Simulation summary

compound, case, method, remark, vibrational zero-point term in the forward activation barrier for ¹H [eV], zero-point correction to the forward migration or reaction barrier for ²H [eV], zero-point contribution to the barrier of the back reaction with hydrogen [eV], ZPE correction to the reverse activation energy (D) [eV], ZPE correction to the reaction energy (H) [eV], "zero-point energy correction to the reaction energy, with deuterium [eV]"
As_2O≡Ga• defect near the interface of Al2O3 on cation-ended In0.5Ga0.5As(001), "0.5 Å into the In0.5Ga0.5As from interface 1, the upper cation-terminated (001) face of In0.5Ga0.5As against Al2O3, total charge 0, reaction: Ga• + H2 → Ga-H + H", DFT (r2SCAN), "one path at one site in one model; the released atom ends up bonded, not free; only H's modes are counted; not checked against measurements", -0.067, -0.047, -0.122, -0.087, 0.056, 0.039
oxygen vacancy near the a-SiO2/a-InGaZnO4 interface, "0.3 Å into the amorphous SiO2 from interface 1, total charge +1, reaction: H in the O vacancy → the vacancy + H on a nearby anion", DFT (r2SCAN), one path at one site in one model; may include a change elsewhere in the stack; only H's modes are counted; not checked against measurements, -0.079, -0.056, -0.165, -0.117, 0.087, 0.061
near-interface Si dangling bond with three O neighbours in SiO2/Si(001) (model 2), "2.6 Å into the amorphous SiO2 from interface 1, total charge 0, reaction: Si-H + HCl → Si-Cl + H2", DFT (r2SCAN), one path at one site in one model; only H's modes are counted; not checked against measurements, -0.061, -0.043, 0.047, 0.033, -0.108, -0.076
normal O site near the interface of an amorphous HfO2 film on amorphous InGaZnO4, "1.8 Å into the amorphous HfO2 from interface 2, total charge +1, reaction: O-H → H on another O, sought towards the channel's middle", DFT (r2SCAN), one path at one site in one model; the products have a lower arrangement; only H's modes are counted; not checked against measurements, -0.139, -0.098, -0.138, -0.098, -0.001, -0.001